Compound  Case  Theory  Remark  Optical permittivity along a  Optical permittivity along b  Optical permittivity along c
Sr-site-substituted SrTiO₃ in the perovskite structure (1 Ba per 4 f.u.)  (111) film clamped to the lattice of SrRuO3, space group Pm, pseudocubic axes a ≤ b ≤ c  PBEsol on r²SCAN+rVV10 geometries  this method missed its lab check; for one orientation of the dopants  6.27  6.21  6.21
superlattice of alternating rutile TiO₂ and GeO₂ layers in the (100) orientation  2 and 2 cation planes in turn, stress-free, space group Pmn21, the ideal rutile cell's axes  DFT-PBEsol  the same calculation in PBEsol on the r2SCAN+rVV10 structure missed its lab check  5.49  5.54  6.81
rutile TiO2 with 2 Al for Ti and 1 O vacancy in 8 formula units  lowest arrangement found, (001) film at +2% biaxial strain, space group Cm, the ideal rutile cell's axes a ≤ b  DFT (LDA)  the same calculation in PBEsol on the r2SCAN+rVV10 structure missed its lab check  5.45  5.45  6.50
superlattice of alternating rutile TiO₂ and HfO₂ layers in the (110) orientation  3 and 1 cation planes in turn, stress-free, space group Pm, the ideal rutile cell's axes a ≤ b  DFT-PBEsol  the same calculation in PBEsol on the r2SCAN+rVV10 structure missed its lab check; the rutile cell can't hold a distortion that may lower it  5.96  5.96  7.28
Sr₃Ti₂O₇ in the Ruddlesden-Popper structure  (001) film at -1% biaxial strain, space group I4/mmm, the ideal Ruddlesden-Popper cell's axes a ≤ b  DFT-PBEsol  the same calculation in PBEsol on the r2SCAN+rVV10 structure missed its lab check  5.56  5.56  5.24
TiO₂ (rutile)  (111) film at +2% biaxial strain, space group C2, the ideal rutile cell's axes a ≤ b  DFT-PBEsol  the same calculation in PBEsol on the r2SCAN+rVV10 structure missed its lab check; functionals give different space groups  6.84  6.84  8.59
TiO₂ (anatase, 16 f.u. cell, 1 Ce in place of Ti)  stress-free, space group C2, the ideal anatase cell's axes a ≤ b  DFT-PBEsol  the same calculation in PBEsol on the r2SCAN+rVV10 structure missed its lab check  6.78  6.78  6.22
Be-doped rock-salt MgO (2 Be replacing Mg in 16 formula units)  one quasi-random cell, stress-free, space group Cm, pseudocubic axes a ≤ b ≤ c  PBEsol on r²SCAN+rVV10 geometries  this method missed its lab check  3.18  3.18  3.20
rock-salt MgO with 4 Be for Mg in 16 formula units  one quasi-random cell, (001) film clamped to the lattice of VN, space group P1, pseudocubic axes a ≤ b  DFT-PBEsol  the same calculation in PBEsol on the r2SCAN+rVV10 structure missed its lab check  3.17  3.18  3.21
anatase TiO₂ co-doped with 1 Zn and 2 Ta on Ti sites per 8 formula units  lowest arrangement found, stress-free, space group Cm, the ideal anatase cell's axes a ≤ b  PBEsol on r²SCAN+rVV10 geometries  this method missed its lab check  6.19  6.14  5.57
rutile TiO2  (001) film clamped to the lattice of SnO2, space group I-4, the ideal rutile cell's axes a ≤ b  DFT-PBEsol  the same calculation in PBEsol on the r2SCAN+rVV10 structure missed its lab check  6.22  6.22  8.21
anatase-type TiO₂ containing 1 oxygen vacancy and 2 Ti-site B for every 16 formula units  lowest arrangement found, stress-free, space group P-1, the ideal anatase cell's axes a ≤ b  DFT-PBEsol  the same calculation in PBEsol on the r2SCAN+rVV10 structure missed its lab check  5.99  5.67  5.53
Ti-site-substituted BaTiO₃ in the perovskite structure (5 Zr per 8 f.u.)  one quasi-random cell, stress-free, space group Pm, pseudocubic axes a ≤ b ≤ c  DFT (LDA)  the same calculation in PBEsol on the r2SCAN+rVV10 structure missed its lab check; functionals give different space groups  5.38  5.21  5.21
anatase TiO₂ co-doped with 1 Bi and 1 Ta on Ti sites per 8 formula units  lowest arrangement found, stress-free, space group P1, the ideal anatase cell's axes a ≤ b  PBEsol on r²SCAN+rVV10 geometries  this method missed its lab check  6.48  6.37  5.99
a (111) superlattice of perovskite SrTiO3 and CaTiO3  2 and 2 cation planes in turn, stress-free, space group P1, pseudocubic axes a ≤ b ≤ c  PBEsol on r²SCAN+rVV10 geometries  this method missed its lab check  6.32  6.30  6.30
LaAlO₃ perovskite  (001) film at +3% biaxial strain, space group Imma, pseudocubic axes a ≤ b  r²SCAN+rVV10  not checked against measurements; from finite fields, so perhaps 2-3% low  4.43  4.42  4.29
perovskite-type SrTiO₃ in which lanthanum replaces 1 of the strontium atoms and scandium replaces 1 of the titanium atoms in 8 formula units  one quasi-random cell, stress-free, space group R3, pseudocubic axes a ≤ b ≤ c  PBEsol on r²SCAN+rVV10 geometries  this method missed its lab check  5.90  5.90  5.90
SrTiO₃ perovskite (2 La_Sr + 1 Sr vacancy per 8 f.u.)  lowest arrangement found, stress-free, space group P-4m2, pseudocubic axes a ≤ b ≤ c  DFT (LDA)  the same calculation in PBEsol on the r2SCAN+rVV10 structure missed its lab check  6.34  6.34  6.40
Ti-site co-substituted SrTiO₃ perovskite (1 Al + 1 Ta, 4-f.u. cell)  lowest arrangement found, stress-free, space group P4/m, pseudocubic axes a ≤ b ≤ c  PBEsol on r²SCAN+rVV10 geometries  this method missed its lab check  5.28  5.28  5.43
anatase-type TiO₂ containing 1 oxygen vacancy and 2 Ti-site Dy for every 8 formula units  lowest arrangement found, stress-free, space group P1, the ideal anatase cell's axes a ≤ b  DFT-PBEsol  the same calculation in PBEsol on the r2SCAN+rVV10 structure missed its lab check; the anatase cell is probably only metastable; the anatase cell is partly reconstructed  5.20  5.02  5.20
CaZrO₃ perovskite  (110) film at 0% biaxial strain, space group P-1, pseudocubic axes a ≤ b  DFT (LDA)  the same calculation in PBEsol on the r2SCAN+rVV10 structure missed its lab check  4.63  4.71  4.71
rock-salt BaO  stress-free, space group Fm-3m, pseudocubic axes a ≤ b ≤ c  r²SCAN+rVV10  not checked against measurements; from finite fields, so perhaps 2-3% low  3.87  3.87  3.87
rutile TiO₂ codoped with 1 Er_Ti and 1 F_O per 8 f.u.  lowest arrangement found, stress-free, space group Cm, the ideal rutile cell's axes a ≤ b  DFT-PBEsol  the same calculation in PBEsol on the r2SCAN+rVV10 structure missed its lab check  6.10  6.10  6.97
anatase TiO2 with 2 Ga for Ti and 2 Sb for Ti in 8 formula units  lowest arrangement found, stress-free, space group P2, the ideal anatase cell's axes a ≤ b  PBEsol on r²SCAN+rVV10 geometries  this method missed its lab check  5.12  5.12  5.16
rutile-type TiO₂ with 2 Ge substituted for Ti per 8 formula units  one quasi-random cell, stress-free, space group P1, the ideal rutile cell's axes a ≤ b  DFT-PBEsol  the same calculation in PBEsol on the r2SCAN+rVV10 structure missed its lab check  6.49  6.49  7.65
Ba₂HfO₄ in the Ruddlesden-Popper structure  (001) film at +2% biaxial strain, space group P42/ncm, the ideal Ruddlesden-Popper cell's axes a ≤ b  DFT-PBEsol  the same calculation in PBEsol on the r2SCAN+rVV10 structure missed its lab check; functionals give different space groups  4.36  4.36  4.53
SrTiO₃ perovskite  (001) film clamped to the lattice of SrIrO3, space group Ima2, pseudocubic axes a ≤ b  DFT (LDA)  the same calculation in PBEsol on the r2SCAN+rVV10 structure missed its lab check; its symmetry isn't settled  6.10  6.10  6.29
rutile-type TiO₂ with 2 Ce substituted for Ti per 8 formula units  one quasi-random cell, stress-free, space group P1, the ideal rutile cell's axes a ≤ b  DFT (LDA)  the same calculation in PBEsol on the r2SCAN+rVV10 structure missed its lab check; the rutile cell is partly reconstructed  6.99  7.05  8.30
rutile cell of 8 TiO₂ formula units with 2 Ti replaced with Gd and 1 O atom removed  lowest arrangement found, stress-free, space group C2, the ideal rutile cell's axes a ≤ b  DFT (LDA)  the same calculation in PBEsol on the r2SCAN+rVV10 structure missed its lab check  5.42  5.42  6.00
anatase TiO2 with 1 Pb for Ti and 1 O vacancy in 8 formula units  lowest arrangement found, stress-free, space group Cm, the ideal anatase cell's axes a ≤ b  DFT-PBEsol  the same calculation in PBEsol on the r2SCAN+rVV10 structure missed its lab check; the anatase cell is partly reconstructed  6.34  5.63  5.79
rutile TiO2 with 2 Al for Ti and 1 O vacancy in 16 formula units  lowest arrangement found, (001) film at +1% biaxial strain, space group Fmm2, the ideal rutile cell's axes a ≤ b  DFT (LDA)  the same calculation in PBEsol on the r2SCAN+rVV10 structure missed its lab check; the rutile cell can't hold a distortion that may lower it  6.19  6.19  7.72
TiO₂ (anatase, 8 f.u. cell, 1 Hf in place of Ti)  (001) film at -2% biaxial strain, space group P-4, the ideal anatase cell's axes a ≤ b  PBEsol on r²SCAN+rVV10 geometries  this method missed its lab check  6.44  6.44  5.78